HfGeN2O [I4mm]; MACE-MPA-0 (machine-learned potential); G_Hill 40.16 GPa; E_Hill 109.7 GPa; elastic constant C11 166.2 GPa; elastic constant C12 132.5 GPa; elastic constant C13 101.1 GPa; elastic constant C33 223.2 GPa